DFT results

formula & system & functional & remark & energy relative to the wurtzite phase [meV per formula unit] \\
\hline
Ca-Ti co-doped h-BN-like Al$_{0.67}$Sc$_{0.33}$N (8.33% Ca, 8.33% Ti of cation sites), constrained to be planar & stress-free, one quasi-random Al24Sc16Ti4Ca4N48 cell & r2SCAN & not checked against measurements & 64.4 \\
Be+Hf co-substituted rocksalt GaN (cation-site fractions: 4.17% Be, 4.17% Hf) & stress-free, one quasi-random Ga44Be2Hf2N48 cell & PBEsol & the same calculation in r2SCAN+rVV10 missed its lab check & 772.9 \\
ZB GaN containing 6.25% magnesium and 2.08% tungsten (cation basis) & stress-free, one quasi-random Ga44Mg3WN48 cell & LDA & not checked against measurements & 5.2 \\
Ca+Sn co-substituted rocksalt AlN (cation-site fractions: 4.17% Ca, 4.17% Sn) & stress-free, one quasi-random Al44Ca2Sn2N48 cell & r2SCAN & the same calculation in r2SCAN+rVV10 missed its lab check & 383.2 \\
rock salt Al0.75Sc0.25N with P on 4.17% of the anion sites & stress-free, one quasi-random Al36Sc12P2N46 cell & HSE06 on r2SCAN+rVV10 geometries & the same calculation in r2SCAN+rVV10 missed its lab check & 248.3 \\
ZB Al$_{0.75}$Sc$_{0.25}$N containing 4.17% zinc and 4.17% silicon (cation basis) & stress-free, one quasi-random Al32Sc12Si2Zn2N48 cell & LDA & not checked against measurements & 97.2 \\
Sr-Ge co-doped h-BN-like GaN (4.17% Sr, 4.17% Ge of cation sites), constrained to be planar & stress-free, one quasi-random Ga44Sr2Ge2N48 cell & HSE06 on r2SCAN+rVV10 geometries & not checked against measurements & 482.6 \\
ZB AlN containing 25% zinc and 25% germanium (cation basis) & stress-free, one quasi-random Al24Zn12Ge12N48 cell & r2SCAN & not checked against measurements & 9.7 \\
layered hexagonal (held flat) AlN with Zn on 4.17% of the cation sites and O on 4.17% of the anion sites & stress-free, one quasi-random Al46Zn2N46O2 cell & r2SCAN & not checked against measurements & 230.7 \\
Al$_{0.67}$Sc$_{0.33}$N:Zn,O (layered hexagonal, planarity enforced, Zn = 4.17% of cations, O = 4.17% of anions) & stress-free, one quasi-random Al30Sc16Zn2N46O2 cell & HSE06 on r2SCAN+rVV10 geometries & not checked against measurements & 82.1 \\
aluminum-doped rocksalt Zn$_{0.67}$Mg$_{0.33}$O, dopant site fraction 12.5%, compensating cation-vacancy site fraction 6.25% & stress-free, one quasi-random Zn23Mg16Al6O48 cell & LDA & the same calculation in r2SCAN+rVV10 missed its lab check & -36.8 \\
Be-Zr co-doped h-BN-like GaN (16.7% Be, 16.7% Zr of cation sites), constrained to be planar & stress-free, one quasi-random Ga32Be8Zr8N48 cell & LDA & not checked against measurements & 283.5 \\
rock salt GaN with Be on 25% of the cation sites and Si on 25% of the cation sites & stress-free, one quasi-random Ga24Be12Si12N48 cell & LDA & the same calculation in r2SCAN+rVV10 missed its lab check & 792.2 \\
Mg-Sn co-doped h-BN-like GaN (16.7% Mg, 16.7% Sn of cation sites), constrained to be planar & stress-free, one quasi-random Ga32Mg8Sn8N48 cell & PBEsol & not checked against measurements & 329.5 \\
Ca-Hf co-doped h-BN-like Al$_{0.75}$Sc$_{0.25}$N (8.33% Ca, 8.33% Hf of cation sites), constrained to be planar & stress-free, one quasi-random Al28Sc12Hf4Ca4N48 cell & HSE06 on r2SCAN+rVV10 geometries & not checked against measurements & 76.7 \\
Li+P co-substituted rocksalt AlN (cation-site fractions: 4.17% Li, 4.17% P) & stress-free, one quasi-random Al44Li2P2N48 cell & HSE06 on r2SCAN+rVV10 geometries & the same calculation in r2SCAN+rVV10 missed its lab check & 317.5 \\
Zn-Sn co-doped h-BN-like AlN (12.5% Zn, 12.5% Sn of cation sites), constrained to be planar & stress-free, one quasi-random Al36Zn6Sn6N48 cell & r2SCAN+rVV10 & not checked against measurements & 271.9 \\
Li-P co-doped h-BN-like GaN (4.17% Li, 4.17% P of cation sites), constrained to be planar & stress-free, one quasi-random Ga44Li2P2N48 cell & LDA & not checked against measurements & 449.3 \\
Be+Ge co-substituted rocksalt GaN (cation-site fractions: 4.17% Be, 4.17% Ge) & stress-free, one quasi-random Ga44Be2Ge2N48 cell & PBEsol & the same calculation in r2SCAN+rVV10 missed its lab check & 851.3 \\
cerium-doped rocksalt ZnO, dopant site fraction 4.17%, compensating cation-vacancy site fraction 4.17% & stress-free, one quasi-random Zn44Ce2O48 cell & PBEsol & the same calculation in r2SCAN+rVV10 missed its lab check & 179.7 \\